At the r²SCAN+rVV10 level, SrHOI (#12) shows a ΔE_f of -2.2 eV/atom.